Simulation summary

harmonic transition-state theory on RPBE//rev-vdW-DF2 run on dissociation of adsorbed Rh(CH2CHCH2)3 into adsorbed Rh(CH2CHCH2)2(CH2CHCH) and H on O-precovered Rh(211) (7.9 O atoms per nm²), 1.78 nm² cell (remark: may be too fast, as any rise to the separated fragments isn't counted) finished: log10 of the reaction probability per collision from the gas (300 °C, if the layer doesn't block it) = -17.7
harmonic transition-state theory on optB88-vdW//rev-vdW-DF2 run on the reaction HCOOH* → HCOO* + H* on Ru(0001) precovered with 9.8 O per nm², 1.02 nm² cell (remark: the same calculation in rev-vdW-DF2 missed its lab check on clean surfaces' barriers; any barrier to entering the layer is left out) finished: log10 of the reaction probability per collision from the gas (300 °C, if the layer doesn't block it) = -1.6
harmonic transition-state theory on r²SCAN+rVV10//rev-vdW-DF2 run on reaction MoH2(EtCp)2* → MoH(EtCp)2* + H* on Mo(110) precovered with 9.1 NH per nm², 1.75 nm² cell (remark: the same calculation in rev-vdW-DF2 missed its lab check on clean surfaces' barriers; the layer has a lower arrangement that the search missed; the barrier may be far too high, as the path may not begin at the reactant's lowest pose; may be too fast, as any rise to the separated fragments isn't counted) finished: log10 of the reaction probability per collision from the gas (300 °C, if the layer doesn't block it) = 0.0
harmonic transition-state theory on rev-vdW-DF2 run on the reaction HI* → H* + I* on Ir(111) precovered with 13.6 F per nm², 1.03 nm² cell (remark: this method missed its lab check on clean surfaces' barriers; any barrier to entering the layer is left out) finished: log10 of the reaction probability per collision from the gas (300 °C, if the layer doesn't block it) = 0.0